Within LDA, the point defect N_O in rutile IrO2 (1 in 16) is found to have a density of states within about 0.4 eV of the Fermi level of 0.457 states/eV per atom.
Within PBEsol, the point defect Ru_Co (8-fold site) in PdCo4Fe5 in P4/mmm (12.5% Ru) is found to have a density of states within about 0.4 eV of the Fermi level of 0.940 states/eV per atom, a spin polarisation near the Fermi level of -49.77 %, a net spin moment of the cell of 41.64 μB and a largest spin moment on one atom of 2.853 μB.
Within MS2, TaWTiC3 in Pm is found to have a density of states within about 0.4 eV of the Fermi level of 0.356 states/eV per atom.
Vanadium on the Ti site in HfTi2CN2 in P-3m1 (1 in 8) was studied in LDA, where its density of states within about 0.4 eV of the Fermi level equals 0.328 states/eV per atom.
Within r²SCAN, AlRu3YSi in P-6m2 is found to have a density of states within about 0.4 eV of the Fermi level of 0.863 states/eV per atom.
Si substituting for P in InVP2Br2 in P-6m2 (12.5% Si) was studied in PBE+D3(BJ), where its density of states within about 0.4 eV of the Fermi level equals 0.547 states/eV per atom.
Within PBEsol, the point defect Bi_Mg in Cu3MgS2Se2 in P3m1 (1 in 4) is found to have a density of states within about 0.4 eV of the Fermi level of 0.559 states/eV per atom.
Within LDA, the point defect Nb_Hf (site 2 of 2) in ordered Hf0.6Zr0.4C in C2/m (1 in 9) is found to have a density of states within about 0.4 eV of the Fermi level of 0.170 states/eV per atom.
The point defect In_Si (site 1 of 8) in Si8C7Ge in Pm (1 in 16) was studied in rVV10, where its density of states within about 0.4 eV of the Fermi level equals 0.016 states/eV per atom.
NbW2VS8 in Pmm2 was studied in optB88-vdW (remark: doubtful: the average over energy may be far from the value at the Fermi level itself, and can even change the other way), where its density of states within about 0.4 eV of the Fermi level equals 0.450 states/eV per atom.
MoReCr2O12 in Pm was studied in PBE (remark: doubtful), where its density of states within about 0.4 eV of the Fermi level equals 0.151 states/eV per atom.
A neutral Ta vacancy (4-fold site) in Ta5Ge3 in Fmmm (32-atom cell) was studied in r²SCAN, where its density of states within about 0.4 eV of the Fermi level equals 0.346 states/eV per atom.
The point defect V_Ti (q = 0) in L21-AlNi2Ti (32-atom cell) was studied in PBEsol, where its density of states within about 0.4 eV of the Fermi level equals 0.770 states/eV per atom.
Sc5N4P in R-3m was studied in r2SCAN+D3(BJ)-ATM, where its density of states within about 0.4 eV of the Fermi level equals 0.153 states/eV per atom.
Within PBEsol, W2NbCN2 in P-6m2 (remark: doubtful) is found to have a density of states within about 0.4 eV of the Fermi level of 0.271 states/eV per atom.
BaGe2 in Fddd was studied in PBEsol, where its density of states within about 0.4 eV of the Fermi level equals 0.366 states/eV per atom.